Calculations on CHfNV [P-6m2] with PET-MAD-S 1.6 (machine-learned potential) yield an incompressibility of 255 GPa.
Calculations on CH4 [C2/c] (at 4 GPa) with HSE06+D3 yield a computed E<sub>gap</sub> of 9.7 eV.
With r²SCAN, we obtain for AuCsF<sub>6</sub>Rb [Cm] a lattice parameter a of 10.94 angstrom, a b-axis length of 6.033 angstrom, a D<sub>calc</sub> of 5.412 g/cm3, a mean nearest-neighbour distance of 2.218 angstrom, a conventional unit-cell parameter β of 90.02 degrees and a shortest center-to-vertex distance in the Rb coordination polyhedron of 2.937 angstrom.
With HSE06, we obtain for tetragonal zircon BiVO4 [I41/amd] an E<sub>f</sub> of -2.0 eV/atom.
With HSE06, we obtain for HgTe<sub>5</sub>Zn<sub>4</sub> [I-4m2] (under 8 GPa) a computed E<sub>g</sub> (direct) of 2.108 eV.
Calculations on Ge<sub>2</sub>Pb<sub>3</sub>S<sub>2</sub>Se<sub>3</sub> [R3m] with PET-OMat-S (machine-learned potential) yield a lowest Γ-point phonon frequency excluding acoustic modes (imaginary reported as negative) of 19.11 cm^-1.
Calculations on H2As2ZrO6 [P-3m1] (on the lattice of H2P2ZrO6) with r2SCAN+D3(BJ) (remark: without LO-TO splitting) yield a highest phonon wavenumber at q = 0 (without LO–TO splitting) of 2328 cm^-1.
Calculations on Hf3Zn2In [P4/mmm] (+1% uniaxial strain along [001], other dimensions held) with rSCAN yield a density of electronic states g(E) within roughly 0.2 eV on either side of the Fermi level of 0.724 states/eV per atom.
With AM05, we obtain for pyrochlore Lu2V2O7 [Fd-3m] a computed E<sub>gap</sub> of 0.0 eV.
Calculations on LiRh [P-6m2] with PBEsol yield a lowest Γ-point phonon frequency excluding acoustic modes (imaginary reported as negative) of 182.0 cm^-1, a phonon-induced electrical resistivity parallel to the basal plane at 300 K of 5.700 micro-ohm cm, an e-ph resistivity at 300 K (I ∥ c) of 716.9 micro-ohm cm, an electron-phonon coupling parameter of 0.309 and a mean free path of electrons at 300 K of 11.27 nm.
With mBEEF, we obtain for CoCrNi<sub>3</sub> [Cm] a magnetic moment per atom of 1.1 Bohr magnetons per atom.
With r²SCAN, we obtain for STa<sub>6</sub>Te<sub>3</sub> [Amm2] (remark: doubtful) a density of electronic states g(E) within roughly 0.2 eV on either side of the Fermi level of 0.578 states/eV per atom.
With PET-OMat-S (machine-learned potential), we obtain for ZnSnP<sub>2</sub> (zinc tin phosphide) [P-4m2] a cell volume per atom of 23 Å³ per atom.
With PET-OMAD-S (machine-learned potential), we obtain for Ca2Pd2Si [Immm] an incompressibility of 73 GPa.
With PET-OMat-S (machine-learned potential), we obtain for As<sub>2</sub>Bi<sub>2</sub>HgIn [Pm] a cell volume per atom of 29 Å³ per atom.
With r²SCAN, we obtain for C<sub>2</sub>Sc<sub>2</sub>V [C2/c] a cell volume per atom of 14 Å³ per atom.
Calculations on AlPOS3 [P1] with PBEsol yield a θ<sub>D</sub>^el of 342.4 K.
With PBEsol, we obtain for GaNi<sub>2</sub>Y<sub>2</sub> [Immm] ((001) biaxial strain, ε = +0.75%) a cell volume per atom of 18 Å³ per atom.
Calculations on pyrochlore lutetium titanate (uniaxial [001] strain of +1%, laterally clamped) with r²SCAN yield a ΔE vs. the undeformed cell of 1.333 meV/atom and a uniaxial stress (tension positive) of 3.734 GPa.
With GAM, we obtain for Ba<sub>2</sub>O<sub>6</sub>YZr [C2/m] a density of electronic states g(E) within roughly 0.2 eV on either side of the Fermi level of 1.022 states/eV per atom.
Calculations on CaO<sub>4</sub>Zn<sub>3</sub> [R3m] with LDA yield an orientationally averaged effective hole mass (harmonic average) of 1.000 mₑ.
Calculations on Pd<sub>3</sub>Pt<sub>6</sub>ScY<sub>2</sub> [C2/m] ((010) biaxial strain, ε = +1.5%) with PET-MAD-S 1.6 (machine-learned potential) (remark: without LO-TO splitting) yield a highest phonon wavenumber at q = 0 (without LO–TO splitting) of 203 cm^-1.
Calculations on Ge<sub>3</sub>Sn<sub>5</sub> [R3m] with PBEsol yield an E<sub>f</sub> of 0.1 eV/atom.
Calculations on GeNbW [P-62m] with r²SCAN yield an E<sub>f</sub> of -0.2 eV/atom.